DFT results

Within r2SCAN+rVV10 with HSE06 band edges, NbP (001) [I41md]/In2Ge2O7 (010) [C2/m] (remark: this method failed a lab check: a barrier's change between two metals on one substrate) is found to have an electron barrier of 0.0134 eV and a hole barrier of 3.86 eV.
Lu on a SiGe (100) substrate was studied in r2SCAN with HSE06 band edges, where its electron barrier equals 0.221 eV and its hole barrier equals 0.813 eV.
Within r2SCAN+rVV10 with HSE06 band edges, Au (111) [Fm-3m]/GaAsO4 (0001) [P3121], coincidence cell 3 (remark: this method failed a lab check: a barrier's change between two metals on one substrate) is found to have an electron barrier of 1.55 eV and a hole barrier of 3.76 eV.
Within r2SCAN with HSE06 band edges, PtGe2 on a CdTe (110) substrate (remark: this method failed a lab check: a barrier's change between two contacts on one III–V crystal; this method failed a lab check: a barrier's change between two nitrides or other such compounds on Si or Ge) is found to have an electron barrier of 0.296 eV and a hole barrier of 0.947 eV.
Within r2SCAN+rVV10 with HSE06 band edges, Pt2Si3 (0001) [P63/mmc]/Lu2O3 (110) [Ia-3] (remark: this method failed a lab check: a barrier's change between two metals on one substrate) is found to have an electron barrier of 1.84 eV and a hole barrier of 3.88 eV.
Within r2SCAN+rVV10 with HSE06 band edges, monolayer SnS on Ir(111) (remark: the sheet didn't stay whole; this method failed a lab check: a barrier's change between two contacts, against spectra) is found to have an electron barrier of 0.950 eV and a hole barrier of 1.19 eV.
HfB2 (10-11) [P6/mmm]/CuCl (110) [F-43m] was studied in r2SCAN+rVV10 with HSE06 band edges (remark: this method failed a lab check: a barrier's change between two metals on one substrate), where its electron barrier equals 0.984 eV and its hole barrier equals 1.38 eV.
Ag on ZnS(001) was studied in r2SCAN with HSE06 band edges (remark: this method failed a lab check: a barrier's change between two contacts on one III–V crystal; this method failed a lab check: a barrier's change between two nitrides or other such compounds on Si or Ge), where its electron barrier equals 1.89 eV and its hole barrier equals 1.47 eV. In the lab, Ag on ZnS shows a Schottky barrier for electrons of 1.65 eV (300 K).
Within r2SCAN with HSE06 band edges, MoSi2 on a CdS (0001) substrate (remark: this method failed a lab check: a barrier's change between two contacts on one III–V crystal; this method failed a lab check: a barrier's change between two nitrides or other such compounds on Si or Ge) is found to have an electron barrier of -0.331 eV and a hole barrier of 2.49 eV.
Within r2SCAN+rVV10 with HSE06 band edges, Ca (111) [Fm-3m]/BaSiO3 (001) [P212121] (remark: this method failed a lab check: a barrier's change between two metals on one substrate) is found to have an electron barrier of 1.11 eV and a hole barrier of 5.35 eV.
Within r2SCAN+rVV10 with HSE06 band edges, Im-3m Nb(100) on R-3m AgScO2(01-12) (remark: this method failed a lab check: a barrier's change between two metals on one substrate) is found to have an electron barrier of 1.04 eV and a hole barrier of 2.48 eV.
Within r2SCAN+rVV10 with HSE06 band edges, Cu (100) [Fm-3m]/Si3Ge (110) [P-4m2] [diamond structure (100)] (remark: this method failed a lab check: a barrier's change between two metals on one substrate) is found to have an electron barrier of 0.558 eV and a hole barrier of 0.267 eV.